DFT results

Within r2SCAN+rVV10, PaAsS4 (C2) is found to have a mean Bader basin volume V_Bader of Pa of 19.1 Å³, a mean Bader basin volume V_Bader of As of 16.7 Å³ and a mean Bader basin volume V_Bader of S of 29.0 Å³.
MgV2O6 (P21) was studied in r2SCAN meta-GGA, where its mean Bader basin volume V_Bader of Mg equals 4.8 Å³, its mean Bader basin volume V_Bader of V equals 6.8 Å³ and its mean Bader basin volume V_Bader of O equals 13.7 Å³.
Within r2SCAN+rVV10, LaRhBi2 (P4/nmm) is found to have a mean Bader basin volume V_Bader of La of 22.7 Å³, a mean Bader basin volume V_Bader of Rh of 20.4 Å³ and a mean Bader basin volume V_Bader of Bi of 31.4 Å³.
Within r2SCAN meta-GGA, Cu2PS3 (Imm2) is found to have a mean Bader basin volume V_Bader of Cu of 13.4 Å³, a mean Bader basin volume V_Bader of P of 13.6 Å³ and a mean Bader basin volume V_Bader of S of 21.2 Å³.
As2NPSr6 (P2_1/c) was studied in r2SCAN+rVV10, where its mean Bader basin volume V_Bader of Sr equals 21.8 Å³, its mean Bader basin volume V_Bader of As equals 51.0 Å³, its mean Bader basin volume V_Bader of P equals 41.2 Å³ and its mean Bader basin volume V_Bader of N equals 23.8 Å³.
Within r2SCAN meta-GGA, Sr2AlSi3 (Imm2) is found to have a mean Bader basin volume V_Bader of Sr of 19.0 Å³, a mean Bader basin volume V_Bader of Al of 16.2 Å³ and a mean Bader basin volume V_Bader of Si of 28.8 Å³.
Within r2SCAN meta-GGA, CaO6RaSeSr (F-43m) is found to have a mean Bader basin volume V_Bader of Ra of 23.6 Å³, a mean Bader basin volume V_Bader of Sr of 17.5 Å³, a mean Bader basin volume V_Bader of Ca of 10.8 Å³, a mean Bader basin volume V_Bader of Se of 6.3 Å³ and a mean Bader basin volume V_Bader of O of 13.1 Å³.
Within r2SCAN+rVV10, C6H4Ag2AsNO6 (P21) is found to have a mean Bader basin volume V_Bader of Ag of 19.7 Å³, a mean Bader basin volume V_Bader of C of 10.7 Å³, a mean Bader basin volume V_Bader of As of 8.9 Å³, a mean Bader basin volume V_Bader of O of 15.4 Å³, a mean Bader basin volume V_Bader of N of 7.6 Å³ and a mean Bader basin volume V_Bader of H of 4.8 Å³.
V2OF7 (Cm) was studied in r2SCAN+U+rVV10, where its mean Bader basin volume V_Bader of V equals 7.2 Å³, its mean Bader basin volume V_Bader of O equals 16.6 Å³ and its mean Bader basin volume V_Bader of F equals 15.4 Å³.
SrThBr6 (Pmma) was studied in r2SCAN+rVV10, where its mean Bader basin volume V_Bader of Sr equals 19.0 Å³, its mean Bader basin volume V_Bader of Th equals 20.6 Å³ and its mean Bader basin volume V_Bader of Br equals 33.1 Å³.
Mo2O8ScTl (P-3m1) was studied in r2SCAN meta-GGA, where its mean Bader basin volume V_Bader of Tl equals 28.8 Å³, its mean Bader basin volume V_Bader of Sc equals 8.4 Å³, its mean Bader basin volume V_Bader of Mo equals 11.5 Å³ and its mean Bader basin volume V_Bader of O equals 18.4 Å³.
Ni4Si2Zr3 (P-62m) was studied in r2SCAN meta-GGA, where its mean Bader basin volume V_Bader of Zr equals 13.4 Å³, its mean Bader basin volume V_Bader of Ni equals 14.0 Å³ and its mean Bader basin volume V_Bader of Si equals 18.2 Å³.
Within r2SCAN meta-GGA, CuS2Zn (R3m) is found to have a mean Bader basin volume V_Bader of Cu of 13.1 Å³, a mean Bader basin volume V_Bader of Zn of 12.7 Å³ and a mean Bader basin volume V_Bader of S of 23.9 Å³.
Ti2TaO6 (P42nm) was studied in r2SCAN+U, where its mean Bader basin volume V_Bader of Ti equals 7.5 Å³, its mean Bader basin volume V_Bader of Ta equals 8.9 Å³ and its mean Bader basin volume V_Bader of O equals 12.6 Å³.
Within r2SCAN meta-GGA, AgPd2Te2 (C2/m) is found to have a mean Bader basin volume V_Bader of Ag of 17.6 Å³, a mean Bader basin volume V_Bader of Pd of 18.2 Å³ and a mean Bader basin volume V_Bader of Te of 27.9 Å³.
Within r2SCAN+rVV10, N2NiS2 (C2/m) is found to have a mean Bader basin volume V_Bader of Ni of 9.0 Å³, a mean Bader basin volume V_Bader of N of 17.3 Å³ and a mean Bader basin volume V_Bader of S of 23.2 Å³.
Within r2SCAN meta-GGA, YbAgO2 (R-3m) is found to have a mean Bader basin volume V_Bader of Ag of 22.9 Å³, a mean Bader basin volume V_Bader of Yb of 12.4 Å³ and a mean Bader basin volume V_Bader of O of 13.9 Å³.
Al2S4Zn (I-42m) was studied in r2SCAN meta-GGA, where its mean Bader basin volume V_Bader of Zn equals 13.0 Å³, its mean Bader basin volume V_Bader of Al equals 5.3 Å³ and its mean Bader basin volume V_Bader of S equals 30.3 Å³.
CsKVS3 (C2/m) was studied in r2SCAN+rVV10, where its mean Bader basin volume V_Bader of Cs equals 37.6 Å³, its mean Bader basin volume V_Bader of K equals 22.1 Å³, its mean Bader basin volume V_Bader of V equals 10.4 Å³ and its mean Bader basin volume V_Bader of S equals 35.9 Å³.
C3Ga3Hf2V4 (C2/c) was studied in r2SCAN meta-GGA, where its mean Bader basin volume V_Bader of Hf equals 13.7 Å³, its mean Bader basin volume V_Bader of V equals 9.5 Å³, its mean Bader basin volume V_Bader of Ga equals 18.2 Å³ and its mean Bader basin volume V_Bader of C equals 11.3 Å³.
Ti2Cr4Si3C3 (C2/c) was studied in r2SCAN meta-GGA, where its mean Bader basin volume V_Bader of Ti equals 9.2 Å³, its mean Bader basin volume V_Bader of Cr equals 9.0 Å³, its mean Bader basin volume V_Bader of Si equals 16.5 Å³ and its mean Bader basin volume V_Bader of C equals 10.1 Å³.
Within r2SCAN meta-GGA, AmOSbZn (P4/nmm) is found to have a mean Bader basin volume V_Bader of Am of 20.5 Å³, a mean Bader basin volume V_Bader of Zn of 15.7 Å³, a mean Bader basin volume V_Bader of Sb of 34.1 Å³ and a mean Bader basin volume V_Bader of O of 13.0 Å³.
Within r2SCAN meta-GGA, AuPd2Sc4Zn (R-3m) is found to have a mean Bader basin volume V_Bader of Sc of 11.2 Å³, a mean Bader basin volume V_Bader of Pd of 26.3 Å³, a mean Bader basin volume V_Bader of Au of 28.4 Å³ and a mean Bader basin volume V_Bader of Zn of 21.5 Å³.
Within r2SCAN+rVV10, CuSbTe (C2/m) is found to have a mean Bader basin volume V_Bader of Cu of 15.5 Å³, a mean Bader basin volume V_Bader of Sb of 31.6 Å³ and a mean Bader basin volume V_Bader of Te of 36.6 Å³.